First-principles data

Crystal, Symmetry, Case, Functional, Remark, E_f [eV]
HfZr2, P6/mmm, "neutral Zr vacancy, 36-atom cell, Zr-rich", MACE-MPA-0 (machine-learned potential), -, 1.67
TaMoS2Se2, "Pmc2_1, no. 26", "neutral Ta on the Mo site, 24-atom cell, chemical potentials of the pure elements", PET-MAD-S 1.6 (machine-learned potential), doubtful: it includes the strain energy of another functional's geometry, -0.47
V-Ga compound V5Ga3, "I-4m2, no. 119", "neutral H in an interstitial position, 32-site supercell, μ_V at the V-rich limit", HSE06, doubtful: it includes the strain energy of another functional's geometry, 0.30
Mo-Co-Al compound Mo2CoAl9, "P1, no. 1", "neutral Al-site vacancy (site 1 of 5), 36-atom cell, chemical potentials of the pure elements", PBEsol, -, 1.39
Sc4CSe3, Cmmm, "neutral Se interstitial, 32-atom cell, from the pure elements", SevenNet-l3i5 (machine-learned potential), -, 1.54
WMoSSe3, "P2_1/m, no. 11", "neutral S on the W site, 24-atom cell, chemical potentials of the pure elements", HSE06+D3(BJ), doubtful: it includes the strain energy of another functional's geometry, 5.64
Ca-Pd-Au compound CaPdAu, "C2/m, no. 12", "neutral Au on the Ca site, 36-atom cell, chemical potentials of the pure elements", r²SCAN, -, 0.88
CsIn3, F222, "neutral Cs vacancy (16-fold site), 24-atom cell, In-rich", PBEsol, -, 0.54
NaMgSO4F, "C2/c, no. 15", "neutral Mg on the Na site, 32-atom cell, chemical potentials of the pure elements", SevenNet-0 (machine-learned potential), -, -0.17
ordered Sn0.25Si0.75, "P1, no. 1", "neutral Si-site vacancy (site 5 of 6), 32-site supercell, μ_Si at the Si-rich limit", HSE06, doubtful: it includes the strain energy of another functional's geometry, 2.89
CdHg5Se2Te4, Cm, "neutral Te-on-Hg antisite (site 3 of 5), 36-atom cell, from the pure elements", HSE06, doubtful: it includes the strain energy of another functional's geometry, 1.95
CaB12Sn, "Fm-3m, no. 225", "neutral Sn self-interstitial, 56-atom cell, chemical potentials of the pure elements", LDA, doubtful: it includes the strain energy of another functional's geometry, 4.35
Ca3Pd8Au, Cm, "neutral Ca vacancy (next to 3 Au, 1 Ca and 12 Pd), 36-atom cell, from the pure elements", PBEsol, -, 4.13
SnGe14C, "P3m1, no. 156", "neutral C self-interstitial, 48-atom cell, chemical potentials of the pure elements", r2SCAN+SOC, doubtful: it includes the strain energy of another functional's geometry, -0.10
Pd-In-Al compound Pd8InAl2, "P-1, no. 2", "neutral Pd-site vacancy (next to 1 Al, 2 In and 9 Pd), 33-atom cell, chemical potentials of the pure elements", PET-MAD-S 1.6 (machine-learned potential), -, 1.43
Hg3Zn3S4Se2, Pmm2, "neutral S-on-Se antisite (next to 4 Hg), 24-atom cell, from the pure elements", PBEsol, -, -0.06